DFT results

Task: estimate the r2SCAN with independent particles and HSE06's gap result for wurtz-stannite Ag₂CdGeS₄.
Answer: theoretical maximum solar cell efficiency for a film 50 nm thick 7.8 %

Task: estimate the an independent-particle absorption spectrum (r2SCAN+rVV10, shifted to HSE06's gap) result for K₂P₃ (Fmmm).
Answer: theoretical maximum solar cell efficiency for a film 50 nm thick 14.0 %, Δn(589 nm) 1.875, 589 nm refractive index 3.27 and calculated optical absorption edge minus bandgap 0.41 eV

Q: What does an independent-particle absorption spectrum (r2SCAN+rVV10, shifted to HSE06's gap) give for Rb₂Na₂BaP₂ (R3̄m)?
A: The theoretical maximum solar cell efficiency for a film 50 nm thick is 17.2 %, the Δn(589 nm) is 0.399, the 589 nm refractive index is 2.73 and the calculated optical absorption edge minus bandgap is 0.16 eV.

Q: What does an independent-particle absorption spectrum (r2SCAN+rVV10, shifted to HSE06's gap) give for Sn₂P₂Se₆ (P2₁/c)?
A: The theoretical maximum solar cell efficiency for a film 50 nm thick is 11.2 %, the Δn(589 nm) is 0.257, the 589 nm refractive index is 3.81 and the calculated optical absorption edge minus bandgap is 0.29 eV.

Q: What does an independent-particle absorption spectrum (r2SCAN+rVV10, shifted to HSE06's gap) give for CsSnBr₂Cl (P4/mmm)?
A: The theoretical maximum solar cell efficiency for a film 50 nm thick is 11.0 %, the Δn(589 nm) is 0.307, the 589 nm refractive index is 2.59 and the calculated optical absorption edge minus bandgap is 0.04 eV.

Task: estimate the an independent-particle absorption spectrum (r2SCAN+rVV10, shifted to HSE06's gap) result for Cs₂P₃ (Fmmm).
Answer: theoretical maximum solar cell efficiency for a film 50 nm thick 13.5 %, Δn(589 nm) 1.874, 589 nm refractive index 3.38 and calculated optical absorption edge minus bandgap 0.46 eV

Q: What does r2SCAN with independent particles and HSE06's gap give for Sr7Ge2Te2S7 (Pmn21)?
A: The theoretical maximum solar cell efficiency for a film 50 nm thick is 21.9 %.

Task: estimate the an independent-particle absorption spectrum (r2SCAN+rVV10, shifted to HSE06's gap) result for Na₄CdP₂ (R3̄m).
Answer: theoretical maximum solar cell efficiency for a film 50 nm thick 7.9 %, Δn(589 nm) 0.913, 589 nm refractive index 2.88 and calculated optical absorption edge minus bandgap 0.54 eV

Task: estimate the r2SCAN with independent particles and HSE06's gap result for K2AuH3 (C2/c).
Answer: theoretical maximum solar cell efficiency for a film 50 nm thick 6.5 %

Q: What does an independent-particle absorption spectrum (r2SCAN+rVV10, shifted to HSE06's gap) give for CsAuBr₂Cl (I4/mmm)?
A: The theoretical maximum solar cell efficiency for a film 50 nm thick is 21.2 %, the Δn(589 nm) is 0.919, the 589 nm refractive index is 1.13 and the calculated optical absorption edge minus bandgap is 0.04 eV.

Q: What does r2SCAN with independent particles and HSE06's gap give for KNa₂Au₃H₉ (I4/mmm)?
A: The theoretical maximum solar cell efficiency for a film 50 nm thick is 25.1 %.